First-principles data

Within r2SCAN, tetragonal WSi2 (I4/mmm, no. 139) (C11b structure, [100] tension at a constant hydrostatic pressure of 8 GPa, other stress components relaxed, stress and strain relative to the hydrostatic state) (remark: past the first instability in r2SCAN) is found to have a true tensile stress at 15% strain of 44.1 GPa, a true tensile stress at 16.2% strain of 43.9 GPa and a true tensile stress at 17.5% strain of 40.6 GPa.